compound	space group	case	functional	remark	result
initially bare amorphous InGaZnO4 slab with 3.4 O/nm² removed and 2 Br added in place of each	-	removal of one surface atom as ZnBr2(g), 1.16 nm² supercell	rev-vdW-DF2//r2SCAN+rVV10	not checked against measurements; a rebuilt layer, which a real surface needn't reach; an upper bound; one patch of a glass that a learned potential made	E_removal (easiest site found, any ligands from the surface) 2.15 eV
Ru2Al3	I4/mmm	fluorine interstitial migration	r2SCAN+rVV10 on rescaled r2SCAN geometries	not checked against measurements; the barrier differs much at the rougher settings that chose the path	migration energy for three-dimensional diffusion excluding zero-point energy 2.27 eV; 3D diffusion barrier with r2SCAN zero-point correction 2.28 eV
Al	Fm-3m	Mn_Al-H_i pair, 108-atom host supercell	PBEsol on rescaled r2SCAN geometries	not checked against measurements; takes r2SCAN's k-mesh correction, which is too large for this functional; the functionals find different magnetic states; may not be converged with the k-mesh	E_b of the most stable configuration found (E_b > 0 for attraction) 0.229 eV
Pca2_1 ZrO2 (101) slab in vacuum (8 cation layers)	-	polarization along c, H2O adsorbed on both sides, 3 per side per 37 Å² surface cell	r2SCAN+rVV10	not checked against measurements; it may have no barrier to the lower form; only metastable	effective coordination number in cation layer 7, counted from the positively polarized surface 6.7; effective coordination number in cation layer 8, counted from the positively polarized surface 6.3
mono-H-terminated Si(111), one H per top-layer Si	-	etch step (*Si)3SiH + Br2(g) → (*Si)3SiBr + HBr(g) (Br2 replacing H), 1.15 nm² supercell	HSE06-D3(BJ)//r2SCAN+rVV10	r2SCAN+rVV10 missed its lab check on barriers; a lower path may exist; other bonds change too; the products lie above the transition state; the saddle covers only part of the step	E_a from the adsorbed state 0.86 eV; E_TS relative to the separated reactants 0.49 eV
the aqueous cleavage of the Si-N bond of Si(OH)3-NHCH3 (a cluster model of SiCN) by HF	-	3 further explicit waters, etchant at 1 mol/L, associative path	PBE0-D3(BJ)/SMD//B3LYP-D4	this method missed its lab check; ωB97M-V's Si-N barriers are far below those from measured etch rates	maximum Gibbs energy rise from the reactants or any minimum to a later transition state at 25 °C 21.9 kJ mol⁻¹; log₁₀(k_TST/s⁻¹) per bond (25 °C, [etchant] = 1 M) 9.0
reaction Mo((CH3)3CN)2(N(CH3)2)* → Mo((CH3)3CN)2* + N(CH3)2* on Si-terminated hexagonal MoSi2(10-11)	-	-	harmonic transition-state theory on RPBE//rev-vdW-DF2	-	log₁₀ of the forward rate constant k_f (s⁻¹) at 200 °C 9.6; log₁₀ of the forward rate constant k_f (s⁻¹) at 300 °C 10.2; log₁₀ of the forward rate constant k_f (s⁻¹) at 400 °C 10.6; 300 °C reverse rate constant per site at unit coverages, log10(k/s⁻¹) 8.6
the reaction CH* → C* + H* on Mo(110) precovered with 10.7 O per nm²	-	1.12 nm² cell	rev-vdW-DF2	not checked against measurements; the layer rearranges into a lower form than its reference; the layer has a lower arrangement that the search missed	reaction energy for separately adsorbed reactants and products -0.10 eV
wurtzite CoO(0001) with 5.7 bridging OH per nm² (a model of cobalt's native oxide)	-	tetrakis(dimethylamido)hafnium adsorbed on a full inhibitor layer of acetylacetone (enol) (bound by Hacac + OH* → C5H7O2* + H2O; 2.8 per nm²), 1.40 nm² cell	transition-state theory on r2SCAN+rVV10	not checked against measurements; with estimated vibrations	Arrhenius E_a for molecular desorption at 250 °C 0.65 eV; base-10 logarithm of the Arrhenius A factor for non-dissociative desorption in s⁻¹ at 250 °C 19.1; 150 °C rate constant for desorption as the intact molecule, as log10(k/s⁻¹) 11.4; 250 °C rate constant for desorption as the intact molecule, as log10(k/s⁻¹) 12.9
SiC	F-43m	N substituting for Si at the (111) coherent twin boundary, rotation twin, q = +1	r2SCAN	-	net atomic charge of N from Bader analysis, site nearest the fault plane -0.61 e; shortest interatomic distance from N at the site adjacent to the fault plane (closest site) 1.682 Å; Bader charge on N in the bulk-like region far from the fault -0.61 e; N nearest-neighbour distance far from the fault plane 1.679 Å
reactant-complex minimum on the gas-phase potential energy surface for the protolysis RhCl(CO)2 + (CH3)3CNH2 → Rh((CH3)3CNH)(CO)2 + HCl	-	multiplicity = 1	ωB97M-V//ωB97X-D3(BJ)	not checked against measurements	enthalpy at 298 K with respect to the infinitely separated reactants -170.6 kJ mol⁻¹
gas-phase electron-impact dissociative ionization e + SiCl3I → SiCl3⁺ + I + 2e	-	-	CCSD(T)//ωB97X-D3(BJ)	not checked against measurements	E_th (thermochemical, 0 K) 10.89 eV